First-principles data

crystal  case  method  remark  energy required for removal at the least strongly held site found, any ligands being taken from the surface [eV]
W(110), with half a layer of O in threefold hollows (2×1), after adsorbing 7.1 F per nm²  removal of one surface atom as W(g), 1.13 nm² cell  rev-vdW-DF2//r2SCAN+rVV10  not checked against measurements; a rebuilt layer, which a real surface needn't reach; an upper bound  8.26